Simulation summary

amorphous mixed oxide of indium, gallium and zinc in the atomic proportions 1:4:1, Ga atom (bonded to 4 O; 2.81 Å from the defect) at an O vacancy holding two H (charge +2; as one H on metal and a hydroxyl; the missing O was bonded to 3 Ga; nearest metals Ga at 1.5 Å, Zn at 2.9 Å, Ga at 3.0 Å, Ga at 3.0 Å and Ga at 3.0 Å) / DFT (r2SCAN) (remark: not checked against measurements; a learned potential made the glass; includes a lasting rearrangement of the glass; without the cell's charged background, about 0.2 eV higher per unit of positive charge; with the core hole its sign may differ) / initial-state Ga 1s binding energy relative to the average for gallium in the defect-free film: 0.25 eV / Ga 1s binding energy shift in the initial-state approximation, relative to the same atom without the defect: 0.12 eV
non-crystalline Ga-Zn oxide of metal composition Ga:Zn = 2:1, Ga atom (bonded to 4 O; 3.49 Å from the defect) at an O vacancy holding one H (charge +1; as H on metal; the missing O was bonded to 3 Ga; nearest metals Ga at 1.8 Å, Ga at 1.9 Å, Ga at 2.8 Å, Ga at 3.5 Å and Ga at 3.7 Å) / DFT (r2SCAN) (remark: not checked against measurements; a learned potential made the glass; includes a lasting rearrangement of the glass; without the cell's charged background, about 0.2 eV higher per unit of positive charge; with the core hole its sign may differ) / initial-state Ga 1s binding energy relative to the average for gallium in the defect-free film: 0.19 eV / Ga 1s binding energy shift in the initial-state approximation, relative to the same atom without the defect: -0.18 eV
non-crystalline Ga-Zn oxide of metal composition Ga:Zn = 1:1, Ga atom (bonded to 5 O; 3.33 Å from the defect) at an O vacancy with one H 2.5 Å away (charge -1; as H on metal; the missing O was bonded to 1 Ga and 2 Zn; the metals nearest to the vacant site are Ga at 1.6 Å, Zn at 1.7 Å, Zn at 2.2 Å, Ga at 2.9 Å and Ga at 3.3 Å) / DFT (r2SCAN) (remark: not checked against measurements; a learned potential made the glass; metals trap two of the electrons; without the cell's charged background, about 0.2 eV higher per unit of positive charge; with the core hole its sign may differ) / initial-state Ga 1s binding energy relative to the average for gallium in the defect-free film: -0.13 eV / Ga 1s binding energy shift in the initial-state approximation, relative to the same atom without the defect: 0.01 eV
a-Ga2O3, Ga atom (bonded to 4 O; 3.55 Å from the defect) at interstitial H (charge -1; as H on metal; nearest metals Ga at 1.5 Å, Ga at 2.5 Å, Ga at 2.8 Å, Ga at 3.2 Å and Ga at 3.4 Å) / DFT (r2SCAN) (remark: not checked against measurements; a learned potential made the glass; usually not the lowest form at this charge; without the cell's charged background, about 0.2 eV higher per unit of positive charge; with the core hole its sign may differ) / initial-state Ga 1s binding energy relative to the average for gallium in the defect-free film: 0.23 eV / Ga 1s binding energy shift in the initial-state approximation, relative to the same atom without the defect: -0.20 eV
non-crystalline Ga-Zn oxide of metal composition Ga:Zn = 5:1, Ga atom (bonded to 5 O; 3.22 Å from the defect) at interstitial H (charge -1; as a hydroxyl; nearest metals Zn at 2.3 Å, Ga at 2.3 Å, Ga at 2.4 Å, Ga at 2.7 Å and Ga at 3.0 Å) / DFT (r2SCAN) (remark: not checked against measurements; a learned potential made the glass; metals trap two of the electrons; includes a lasting rearrangement of the glass; without the cell's charged background, about 0.2 eV higher per unit of positive charge; with the core hole its sign may differ) / initial-state Ga 1s binding energy relative to the average for gallium in the defect-free film: -0.14 eV / Ga 1s binding energy shift in the initial-state approximation, relative to the same atom without the defect: 0.10 eV
amorphous In-Ga oxide (In:Ga = 1:1), Ga atom (neighbours O at 1.82, 1.84 and 1.89 Å; H at 1.58 Å; nearest metal Ga at 2.98 Å; 1.58 Å from the defect) at an O vacancy holding two H (charge +2; as one H on metal and a hydroxyl; the missing O was bonded to 2 In and 1 Ga; nearest metals Ga at 1.8 Å, In at 2.3 Å, In at 2.9 Å, In at 3.7 Å and Ga at 3.7 Å) / DFT (r2SCAN) (remark: not checked against measurements; a learned potential made the glass; without the cell's charged background, about 0.2 eV higher per unit of positive charge; with the core hole its sign may differ) / initial-state Ga 1s binding energy relative to the average for gallium in the defect-free film: 0.26 eV / Ga 1s binding energy shift in the initial-state approximation, relative to the same atom without the defect: 0.34 eV